Simulation summary

RbNiU2S4 (space group No. 63); r2SCAN; calculated band gap 0.00 eV
Li2CoAgH6 (space group No. 164); r2SCAN; electron effective mass in the ab plane 0.56 m_e; m_e* along c 0.63 m_e
iron(III) vanadate (space group No. 74); HSE06; calculated direct gap E_g^dir 3.09 eV; vs experiment: FeVO4 (phase I, P-1): band gap 2.1 eV
SrRh2Ga3 (space group Cmcm); r2SCAN; principal component of the electric field gradient at the strontium site -4.73 ×10²¹ V/m²; EFG asymmetry parameter η at the Sr site 0.90; Sr quadrupolar coupling constant C_Q (absolute value) 34.9 MHz; position of the highest-frequency peak in the strontium NQR spectrum 5.42 MHz; principal component of the electric field gradient at the rhodium site -6.97 ×10²¹ V/m²; EFG asymmetry parameter η at the Rh site 0.29
La4GeSbTe2 (space group No. 10); r2SCAN+rVV10; electronic DOS at the Fermi energy 0.29 per eV per atom
MnTi2Se2S2 (space group C2/m); r2SCAN; ΔH_f -1.37 eV per atom
C14H13IN2O3 (space group No. 2); r2SCAN+rVV10; E above hull 361 meV/atom; cohesive energy (E_coh) 4.85 eV per atom; theoretical density 1.91 g/cm³; ΔE_f with SOC -0.067 eV per atom
Hf4Ti2C3S3 (space group No. 15); r2SCAN; electronic DOS at the Fermi energy 0.19 per eV per atom